Formula; Space group; Functional; Remark; Calculated VBM–CBM gap [eV]
HfNb5Mo6; P-3m1; r2SCAN; -; 0.0
Sc4P3; R-3m, rhombohedral; r2SCAN; -; 0.0
BeCd2HgTe4; P-4m2, tetragonal; G0W0 with spin-orbit coupling; -; 1.3
TbTeF; R3m, rhombohedral; r2SCAN; 4f levels left out; 1.7
Au2AgGe2Si3P6; I-42m, tetragonal; HSE06; -; 0.8
FeTaB3; Cmcm, orthorhombic; r2SCAN; -; 0.0
Sn2Ba6NBr; I4/m, tetragonal; HSE06; -; 0.5
In2RhTa3O6F12; P-3; r2SCAN+rVV10; -; 2.5
Pt3As2Se9; P31m, trigonal; r2SCAN+D4; -; 1.0
Ti3Ca2O8; R-3m, rhombohedral; HSE06; -; 4.0
In2Si2O5; Pbcn, orthorhombic; HSE06; -; 0.8
CdSbP; P41212, tetragonal; HSE06; -; 1.1
Ho6PoO12; R-3, rhombohedral; r2SCAN; 4f levels left out; 1.8
TaDySr2O6; P21/c, monoclinic; r2SCAN; 4f levels left out; 4.4
WInBiO6; Pna21, orthorhombic; HSE06; -; 3.6
GaAgP2S6; P-31c, trigonal; HSE06+D3; -; 2.0